DFT (PBEsol) gives Fe2Co3Ni3 (P-4m2) an electronic DOS in a window of about ±0.2 eV centered on the Fermi energy of 0.769 states/eV per atom, a spin polarization ratio near the Fermi energy of -50.31 % and a largest on-site spin moment of 2.700 μ_B.
DFT (PBEsol) predicts that LiZn2 (P6/mmm) has an electronic DOS in a window of about ±0.2 eV centered on the Fermi energy of 0.256 states/eV per atom and an average band velocity magnitude at EF of 10.37 10⁵ m/s.
DFT (PBE) gives Ir2PtNiAl4 (Pm) an electronic DOS in a window of about ±0.2 eV centered on the Fermi energy of 0.394 states/eV per atom.
WC gives NbCrC (P4/nmm) an electronic DOS in a window of about ±0.2 eV centered on the Fermi energy of 0.565 states/eV per atom.
DFT (r2SCAN) gives NiAg (Cmmm) (remark: doubtful) an electronic DOS in a window of about ±0.2 eV centered on the Fermi energy of 0.878 states/eV per atom and a spin polarization ratio near the Fermi energy of -60.79 %.
DFT (PBEsol) gives NbTaV2Si4 (Pmmm) (at 16 GPa) an electronic DOS in a window of about ±0.2 eV centered on the Fermi energy of 0.577 states/eV per atom.
DFT (PBE) predicts that HgGeO3 (R32) (remark: doubtful) has an electronic DOS in a window of about ±0.2 eV centered on the Fermi energy of 0.046 states/eV per atom.
DFT (PBE) gives MoSb2 (Pnnm) (-1.6% equibiaxial strain in (001)) an electronic DOS in a window of about ±0.2 eV centered on the Fermi energy of 0.717 states/eV per atom.
DFT-LDA predicts that Hf2Nb2CN3 (Pm) (+0.75% equibiaxial strain in (001)) has an electronic DOS in a window of about ±0.2 eV centered on the Fermi energy of 0.281 states/eV per atom.
PBE+D3(BJ) gives MoVS3Se (P3m1) (-2.4% equibiaxial strain in (0001)) an electronic DOS in a window of about ±0.2 eV centered on the Fermi energy of 0.397 states/eV per atom, a spin polarization ratio near the Fermi energy of -25.78 %, a largest on-site spin moment of 0.582 μ_B, a strain energy Es of 15.89 meV per atom and a mean in-plane stress (negative in compression) of -6.200 GPa.
DFT (r2SCAN) predicts that CaCu5-type YCu5 (-1.5% (0001) biaxial strain, out-of-plane dimension fixed) (remark: doubtful: the average over energy may be far from the value at the Fermi level itself, and can even change the other way) has an electronic DOS in a window of about ±0.2 eV centered on the Fermi energy of 0.506 states/eV per atom.
DFT-LDA gives In3GaN3As (Pm) (uniaxial strain ε = -1.2% along [100]) an electronic DOS in a window of about ±0.2 eV centered on the Fermi energy of 0.115 states/eV per atom, a strain energy Es of 1.373 meV per atom and a σ_uniaxial (tensile > 0) of -2.174 GPa.
SCAN predicts that Fe3CoMn2 (P3m1) has an electronic DOS in a window of about ±0.2 eV centered on the Fermi energy of 1.216 states/eV per atom.
LAK gives Bi2RuFeO6 (C2/m) (at 3 GPa) an electronic DOS in a window of about ±0.2 eV centered on the Fermi energy of 0.261 states/eV per atom, a spin polarization ratio near the Fermi energy of -97.89 % and a largest on-site spin moment of 4.077 μ_B.
r2SCAN+D3(BJ) gives simple cubic silicon (+1% equibiaxial strain in (111)) an electronic DOS in a window of about ±0.2 eV centered on the Fermi energy of 0.405 states/eV per atom, an average band velocity magnitude at EF of 13.43 10⁵ m/s, a strain energy Es of 1.288 meV per atom and a mean in-plane stress (negative in compression) of 1.356 GPa.
DFT (PBE) gives Ti2CO (R-3m) (-1% equibiaxial strain in (11-20)) an electronic DOS in a window of about ±0.2 eV centered on the Fermi energy of 0.423 states/eV per atom, a strain energy Es of 2.838 meV per atom and a mean in-plane stress (negative in compression) of -4.757 GPa.
vdW-DF-cx predicts that CrNaO2 (R-3m) (external pressure of 10 GPa) (remark: doubtful) has an electronic DOS in a window of about ±0.2 eV centered on the Fermi energy of 0.142 states/eV per atom and a spin polarization ratio near the Fermi energy of 86.19 %.
r2SCAN+rVV10 predicts that Ru3Pt (Pm-3m) has an electronic DOS in a window of about ±0.2 eV centered on the Fermi energy of 0.973 states/eV per atom and an average band velocity magnitude at EF of 6.057 10⁵ m/s.
DFT (r2SCAN) predicts that ScTiN2 (Pmmn) has an electronic DOS in a window of about ±0.2 eV centered on the Fermi energy of 0.294 states/eV per atom.
DFT (PBEsol) predicts that RhCu (P-6m2) (lattice fixed to that of NiCu) has an electronic DOS in a window of about ±0.2 eV centered on the Fermi energy of 1.217 states/eV per atom and an average band velocity magnitude at EF of 3.100 10⁵ m/s.
DFT (r2SCAN) gives barium monosilicide (BaSi) (Cmcm) an electronic DOS in a window of about ±0.2 eV centered on the Fermi energy of 0.248 states/eV per atom.
DFT (PBE) gives fluorite-type nickel disilicide (uniaxial strain ε = +2.4% along [001]) an electronic DOS in a window of about ±0.2 eV centered on the Fermi energy of 0.304 states/eV per atom, an average band velocity magnitude at EF of 6.781 10⁵ m/s, a strain energy Es of 1.890 meV per atom and a σ_uniaxial (tensile > 0) of 1.905 GPa.
DFT-LDA gives TiCrC2 (R-3m) an electronic DOS in a window of about ±0.2 eV centered on the Fermi energy of 0.482 states/eV per atom and an average band velocity magnitude at EF of 2.871 10⁵ m/s.
PW91 predicts that SnB2CGe (Ima2) (at 9 GPa) (remark: doubtful: this method may have relaxed the cell to another structure than the given one) has an electronic DOS in a window of about ±0.2 eV centered on the Fermi energy of 0.263 states/eV per atom.